DFT results

With LDA, we obtain for wurtzite GaN with La on 16.7% of the cation sites ((0001) film at +1% biaxial strain, one quasi-random Ga40La8N48 cell) (remark: the same calculation in r2SCAN+rVV10 missed its lab check) an ε_∞,⊥ of 6.73 and an optical dielectric constant along the c-axis of 6.74.

Calculations on wurtzite AlN with Ca on 8.33% of the cation sites and Ti on 8.33% of the cation sites ((0001) film at +1% biaxial strain, one quasi-random Al40Ca4Ti4N48 cell) with r²SCAN (remark: the same calculation in r2SCAN+rVV10 missed its lab check) yield an ε_∞,⊥ of 4.72 and an optical dielectric constant along the c-axis of 4.99.

With r²SCAN, we obtain for wurtzite AlN with Gd on 16.7% of the cation sites ((0001) film at 0% biaxial strain, one quasi-random Al40Gd8N48 cell) (remark: the same calculation in r2SCAN+rVV10 missed its lab check) an ε_∞,⊥ of 4.83 and an optical dielectric constant along the c-axis of 4.95.

With PBEsol, we obtain for wurtzite AlN with Ca on 4.17% of the cation sites and Hf on 4.17% of the cation sites (stress-free, one quasi-random Al44Ca2Hf2N48 cell) (remark: the same calculation in r2SCAN+rVV10 missed its lab check) an ε_∞,⊥ of 4.77 and an optical dielectric constant along the c-axis of 5.02.

Calculations on wurtzite AlN co-doped with Be on 8.33% of cation sites and O on 8.33% of anion sites (stress-free, one quasi-random Al44Be4N44O4 cell) with r²SCAN (remark: the same calculation in r2SCAN+rVV10 missed its lab check) yield an ε_∞,⊥ of 4.06 and an optical dielectric constant along the c-axis of 4.24.

With r²SCAN+rVV10, we obtain for w-AlN:Sc with Sc at 41.7% of cation sites ((0001) film at +2% biaxial strain, one quasi-random Al28Sc20N48 cell) (remark: this method missed its lab check) an ε_∞,⊥ of 5.21 and an optical dielectric constant along the c-axis of 5.55.

Calculations on wurtzite GaN alloyed with Mg and Zr at 4.17% and 4.17% of the cation sites, respectively (stress-free, one quasi-random Ga44Mg2Zr2N48 cell) with r²SCAN (remark: the same calculation in r2SCAN+rVV10 missed its lab check) yield an ε_∞,⊥ of 5.46 and an optical dielectric constant along the c-axis of 5.64.

With PBEsol, we obtain for wurtzite GaN with Mg on 8.33% of the cation sites and Zr on 8.33% of the cation sites ((0001) film at -2% biaxial strain, one quasi-random Ga40Mg4Zr4N48 cell) (remark: the same calculation in r2SCAN+rVV10 missed its lab check) an ε_∞,⊥ of 5.98 and an optical dielectric constant along the c-axis of 6.31.

Calculations on wurtzite GaN alloyed with Zn and W at 12.5% and 4.17% of the cation sites, respectively (stress-free, one quasi-random Ga40Zn6W2N48 cell) with PBEsol (remark: the same calculation in r2SCAN+rVV10 missed its lab check) yield an ε_∞,⊥ of 6.47 and an optical dielectric constant along the c-axis of 6.81.

With r²SCAN+rVV10, we obtain for wurtzite AlN alloyed with Mg and Ti at 8.33% and 8.33% of the cation sites, respectively ((0001) film at -3% biaxial strain, one quasi-random Al40Mg4Ti4N48 cell) (remark: this method missed its lab check) an ε_∞,⊥ of 4.53 and an optical dielectric constant along the c-axis of 4.89.

With HSE06, we obtain for wurtzite Al0.75Sc0.25N with compensating vacancies on 2.08% of the cation sites and compensating vacancies on 2.08% of the N sites (stress-free, one quasi-random Al35Sc12N47 cell) (remark: the same calculation in r2SCAN+rVV10 missed its lab check) an ε_∞,⊥ of 4.60 and an optical dielectric constant along the c-axis of 4.84.

With PBEsol, we obtain for w-Al₀.₇₅Sc₀.₂₅N:Ga with Ga at 8.33% of cation sites ((0001) film at -3% biaxial strain, one quasi-random Al32Sc12Ga4N48 cell) (remark: the same calculation in r2SCAN+rVV10 missed its lab check) an ε_∞,⊥ of 5.28 and an optical dielectric constant along the c-axis of 5.52.

Calculations on w-AlN:Y with Y at 50% of cation sites (stress-free, one quasi-random Al24Y24N48 cell) with LDA (remark: the same calculation in r2SCAN+rVV10 missed its lab check) yield an ε_∞,⊥ of 6.02 and an optical dielectric constant along the c-axis of 6.15.

With HSE06, we obtain for wurtzite Al0.67Sc0.33N with P on 4.17% of the anion sites (stress-free, one quasi-random Al32Sc16P2N46 cell) (remark: the same calculation in r2SCAN+rVV10 missed its lab check) an ε_∞,⊥ of 4.92 and an optical dielectric constant along the c-axis of 5.24.

With LDA, we obtain for w-AlN:La with La at 4.17% of cation sites (stress-free, one quasi-random Al46La2N48 cell) (remark: the same calculation in r2SCAN+rVV10 missed its lab check) an ε_∞,⊥ of 4.74 and an optical dielectric constant along the c-axis of 4.93.

With PBEsol, we obtain for w-AlN:In with In at 41.7% of cation sites (stress-free, one quasi-random Al28In20N48 cell) (remark: the same calculation in r2SCAN+rVV10 missed its lab check) an ε_∞,⊥ of 5.76 and an optical dielectric constant along the c-axis of 6.06.

With r²SCAN+rVV10, we obtain for wurtzite GaN alloyed with Mg and Sn at 4.17% and 4.17% of the cation sites, respectively (stress-free, one quasi-random Ga44Mg2Sn2N48 cell) (remark: this method missed its lab check) an ε_∞,⊥ of 5.45 and an optical dielectric constant along the c-axis of 5.61.

With PBEsol, we obtain for wurtzite-type AlN with indium on 8.33% of the cation sites, segregated to every second (0001) plane (stress-free, Al44In4N48 cell) (remark: the same calculation in r2SCAN+rVV10 missed its lab check) an ε_∞,⊥ of 4.76 and an optical dielectric constant along the c-axis of 5.00.

Calculations on cation-deficient wurtzite GaN with 4.17% of cation sites vacant to compensate Ti on 12.5% of cation sites (stress-free, one quasi-random Ga40Ti6N48 cell) with LDA (remark: the same calculation in r2SCAN+rVV10 missed its lab check) yield an ε_∞,⊥ of 6.02 and an optical dielectric constant along the c-axis of 6.19.

Calculations on wurtzite AlN alloyed with Ga and La at 4.17% and 4.17% of the cation sites, respectively (stress-free, one quasi-random Al44Ga2La2N48 cell) with r²SCAN (remark: the same calculation in r2SCAN+rVV10 missed its lab check) yield an ε_∞,⊥ of 4.47 and an optical dielectric constant along the c-axis of 4.62.

With PBEsol, we obtain for wurtzite AlN with Gd on 8.33% of the cation sites ((0001) film at -2% biaxial strain, one quasi-random Al44Gd4N48 cell) (remark: the same calculation in r2SCAN+rVV10 missed its lab check) an ε_∞,⊥ of 4.90 and an optical dielectric constant along the c-axis of 5.12.

With LDA, we obtain for wurtzite AlN with Zn on 12.5% of the cation sites and Ge on 12.5% of the cation sites (stress-free, one quasi-random Al36Zn6Ge6N48 cell) (remark: the same calculation in r2SCAN+rVV10 missed its lab check) an ε_∞,⊥ of 4.86 and an optical dielectric constant along the c-axis of 5.11.

With LDA, we obtain for w-GaN:Sc with Sc at 25% of cation sites ((0001) film at -3% biaxial strain, one quasi-random Ga36Sc12N48 cell) (remark: the same calculation in r2SCAN+rVV10 missed its lab check) an ε_∞,⊥ of 5.95 and an optical dielectric constant along the c-axis of 6.23.

Calculations on wurtzite ZnO with Na on 4.17% of the cation sites and Ga on 4.17% of the cation sites (stress-free, one quasi-random Zn44Na2Ga2O48 cell) with r²SCAN+rVV10 (remark: this method missed its lab check) yield an ε_∞,⊥ of 4.28 and an optical dielectric constant along the c-axis of 4.33.